Si (silicon), defect pair of substitutional Al and substitutional B (Al_Si–B_Si), spin-1/2 defect with charge -1 in a roughly C_3v configuration | PBEsol on HSE06 geometries (remark: probably depends on the cell's size) | net spin on all the Al atoms 0.06 electrons | net spin on all the B atoms 0.13 electrons | net spin on all the Si atoms 0.81 electrons
α-aluminum oxide [No. 167], Cr incorporated on the Al sublattice (Cr_Al), charge state 0, total spin 3/2, approximate point group C3 | HSE | net spin on all the Al atoms 0.03 electrons | net spin on all the Cr atoms 2.82 electrons | net spin on all the O atoms 0.15 electrons
AlN (aluminum nitride), Cl incorporated on the N sublattice (Cl_N), q = -1, S = 1/2, approximate Cs symmetry | DD-PBE0 on HSE06 geometries | net spin on all the Al atoms 0.67 electrons | net spin on all the Cl atoms 0.07 electrons | net spin on all the N atoms 0.26 electrons
alpha-quartz SiO2 [P3221], Al on Si's site next to N on O's site, charge 0, spin 1, about C1 symmetry | r²SCAN on HSE06 geometries | net spin on all the Al atoms -0.01 electrons | net spin on all the N atoms 1.76 electrons | net spin on all the O atoms 0.24 electrons | net spin on all the Si atoms 0.01 electrons
β-silicon nitride, defect pair of Al incorporated on the Si sublattice and O at an interstitial site (Al_Si–O_i), charge state 0, total spin 1/2, approximate point group C1 | DD-PBE0 on HSE06 geometries | net spin on all the Al atoms 0.00 electrons | net spin on all the N atoms 0.52 electrons | net spin on all the O atoms 0.47 electrons | net spin on all the Si atoms 0.02 electrons
monoclinic HfO2 [P21/c], Al on Hf's site next to interstitial F, charge -1, spin 1/2, about C1 symmetry | PBEsol on HSE06 geometries (remark: this charge is never the stable one) | net spin on all the Al atoms 0.00 electrons | net spin on all the F atoms 0.00 electrons | net spin on all the Hf atoms -0.02 electrons | net spin on all the O atoms 1.02 electrons
ZnO (zinc oxide), defect pair of Al incorporated on the Zn sublattice and a vacancy on the Zn sublattice (Al_Zn–V_Zn), q = +1, S = 1, approx. Cs point group | DD-PBE0 on HSE06 geometries | net spin on all the Al atoms 0.00 electrons | net spin on all the O atoms 1.95 electrons | net spin on all the Zn atoms 0.05 electrons
wurtzite GaN [P63mc], Al on Ga's site next to interstitial N, charge +2, spin 1/2, about C1 symmetry | HSE | net spin on all the Al atoms 0.01 electrons | net spin on all the Ga atoms 0.07 electrons | net spin on all the N atoms 0.92 electrons
ordered Hf0.5Zr0.5O2 [No. 7], defect pair of Al incorporated on the Hf sublattice and a vacancy on the O sublattice (Al_Hf–V_O), polar orthorhombic phase, alternating Hf/Zr (001) layers, charge state 0, S = 1/2, O site coordinated by 2 Hf and 2 Zr (average distance 2.19 Å), approximately C1 symmetry | r²SCAN on HSE06 geometries | net spin on all the Al atoms 0.00 electrons | net spin on all the Hf atoms 0.28 electrons | net spin on all the O atoms 0.31 electrons | net spin on all the Zr atoms 0.41 electrons
InGaZnO4 (IGZO) [No. 10], defect pair of Al incorporated on the Zn sublattice and a vacancy on the In sublattice (Al_Zn–V_In), -1 charge state, spin state 1/2, on the indium site having 6 bonds to oxygen averaging 2.19 Å, symmetry close to Cs, gallium and zinc arranged in rows | PBEsol on HSE06 geometries | net spin on all the Al atoms 0.00 electrons | net spin on all the Ga atoms 0.00 electrons | net spin on all the In atoms -0.01 electrons | net spin on all the O atoms 0.95 electrons | net spin on all the Zn atoms 0.06 electrons